Calculated properties

At the DFT-r2SCAN level, Ti2SnO6 [Pbcn, No. 60] shows a magnetic moment per atom of 0.0 μB per atom.
According to r2SCAN+rVV10, Sr3YO4 [C2/m] has a minimum principal-axis plasma energy ħω_p,min of 3.70 eV, a second-largest principal plasma energy ħω_p as a fraction of the largest of 0.93, an integrated solar absorptance A_sol of an optically flat surface of 41 %, a daylight transmittance at a film thickness of 10 nm of 97 %, a localised surface plasmon Q factor (−ε1/ε2) for 633 nm light of 2.38 and a 633 nm reflectivity of 67 %.
At the DFT (LDA) level, the (11-23) surface of Sc2WOs3 [P63/mmc] shows a surface energy of 2.9 J/m2.
According to r2SCAN+U, Mg30FeVO32 [P4/mmm, No. 123] has a crystal density of 3.74 g/cm3 and an energy above the lowest-energy combination of other phases of 15 meV per atom.
According to DFT-HSE06, Cu4Ti11S24 [P-1, No. 2] (no spin) has a calculated minimum direct band gap of 0.66 eV and a crystal density of 3.42 g/cm3.
At the DFT-r2SCAN level, Hf3O3N2 [Cmcm, No. 63] shows a bulk modulus of 194 GPa.
At the DFT-r2SCAN level, CaMg2(CO3)3 [Cc] shows a magnetic moment per atom of 0.0 μB per atom.
At the r2SCAN, static, by perturbation theory level, LiGa3As2Se2 [P-4m2] shows a static powder d_eff of 26.76 pm/V and a static SHG d_max (parallel polarizations) of 36.57 pm/V.